First-principles data

Q: What does r2SCAN give for tetragonal CaIn (101) in I4/mmm, tetragonal (2 In termination above Ca)?
A: The work function φ is 3.3 eV.

Q: What does r2SCAN give for the (100) surface of MgIn in P4/mmm (ending in Mg over In)?
A: The work function φ is 3.6 eV.

Q: What does r2SCAN give for tetragonal GdTl (100) in P4/mmm, tetragonal (Gd termination above Tl)?
A: The work function φ is 2.9 eV.

Q: What does r2SCAN give for Magnéli phase V5O9 (001) in P-1, triclinic (O termination above O and 2 V)?
A: The work function φ is 4.7 eV.

Task: estimate the r2SCAN result for hexagonal LaSi10 (0001) in P6_3/mmc, hexagonal (LaSi10 termination above LaSi10).
Answer: work function φ 4.2 eV

Q: What does r2SCAN give for tetragonal RhAsO4 (101) in I4_1md, tetragonal (O termination above RhO2)?
A: The work function φ is 6.7 eV.

Q: What does r2SCAN give for monoclinic ScAgAu3 (001) in Cm, monoclinic (half a layer of Au termination above Au and Sc)?
A: The work function φ is 4.6 eV.

Q: What does r2SCAN give for the (001) surface of Zr3S in Cmcm (ending in Zr over Zr)?
A: The work function φ is 3.6 eV.

Q: What does r2SCAN give for the (001) surface of Mn3Au11 in C2/m (ending in Au over Au, Mn, Au, Au, Au, Au, Mn, Au, Au, Au and Mn)?
A: The work function φ is 4.8 eV.

Task: estimate the r2SCAN result for the (101) surface of CaNiPt in Imma (ending in Ni over Ca).
Answer: work function φ 3.3 eV

Q: What does r2SCAN give for cubic MgPdAgGa (111) in F-43m, cubic (Mg termination above Pd)?
A: The work function φ is 3.3 eV.

Task: estimate the r2SCAN result for the (010) surface of Li2In in Cmcm (ending in Li over Li).
Answer: work function φ 2.8 eV

Task: estimate the r2SCAN result for tetragonal LaAg2Si2 (001) in I4/mmm, tetragonal (2 Ag termination above Si).
Answer: work function φ 3.9 eV

Q: What does r2SCAN give for hexagonal MgHfZn4 (10-12) in P6/mmm, hexagonal (Zn termination above Zn and MgHf)?
A: The work function φ is 4.2 eV.

Q: What does r2SCAN give for hexagonal Y5Ge3C (10-10) in P6_3/mcm, hexagonal (Ge termination above Y)?
A: The work function φ is 4.8 eV.

Q: What does r2SCAN give for tetragonal Ba3Sc2Cr2As2O5 (103) in I4/mmm, tetragonal (O (out of CrO2) termination above Sc and O)?
A: The work function φ is 2.8 eV.

Q: What does r2SCAN give for rhombohedral Zr2NiAl3 (01-12) in R-3m, rhombohedral (half a layer of Al termination above Zr)?
A: The work function φ is 3.9 eV.

Q: What does r2SCAN give for the (001) surface of MnPt in P4/mmm (ending in Pt over Mn)?
A: The work function φ is 5.1 eV.

Q: What does r2SCAN give for the (011) surface of Zr3TiBi2 in Immm (ending in half a plane of Bi over Ti)?
A: The work function φ is 4.0 eV.

Task: estimate the r2SCAN result for orthorhombic Sc4GeS2 (100) in Cmcm, orthorhombic (Sc4GeS2 termination above Sc4GeS2).
Answer: work function φ 3.4 eV

Q: What does r2SCAN give for tetragonal Mg2Au3Zn (110) in P4/mmm, tetragonal (Mg2Au3Zn termination above Mg2Au3Zn)?
A: The work function φ is 4.3 eV.

Task: estimate the r2SCAN result for hexagonal TaNbInC (10-10) in P-6m2, hexagonal (In (out of Nb2In) termination above 2 Ta (out of Ta2In) and 2 C).
Answer: work function φ 3.9 eV

Task: estimate the r2SCAN result for cubic NpAl2 (100) in Fd-3m, cubic (2 Al termination above Np).
Answer: work function φ 4.1 eV

Q: What does r2SCAN give for MAX-phase Ti2GeC (0001) (Ti termination above C)?
A: The work function φ is 4.7 eV.

Q: What does r2SCAN give for cubic Ti3Sb (110) in Pm-3n, cubic (Ti termination above Ti and Ti)?
A: The work function φ is 3.4 eV.

Q: What does r2SCAN give for orthorhombic LaGe5 (001) in Immm, orthorhombic (half a layer of LaGe termination above 2 Ge)?
A: The work function φ is 3.1 eV.

Q: What does r2SCAN give for the (001) surface of Ca2Pd3GaSi4 in P-4m2 (ending in half a plane of Ca over Si)?
A: The work function φ is 2.7 eV.

Q: What does r2SCAN give for tetragonal SrNi2P2 (001) in I4/mmm, tetragonal (P termination above 2 Ni)?
A: The work function φ is 5.0 eV.

Task: estimate the r2SCAN result for hexagonal SrAgGa (0001) in P-6m2, hexagonal (AgGa termination above Sr).
Answer: work function φ 4.2 eV

Q: What does r2SCAN give for monoclinic CaV4O8 (10-1) in Cm, monoclinic (half a layer of Ca termination above O)?
A: The work function φ is 3.4 eV.

Task: estimate the r2SCAN result for orthorhombic WMo (110) in Cmmm, orthorhombic (Mo termination above W).
Answer: work function φ 4.1 eV

Task: estimate the r2SCAN result for cubic Mn3InC (111) in Pm-3m, cubic (Mn3In termination above C).
Answer: work function φ 4.3 eV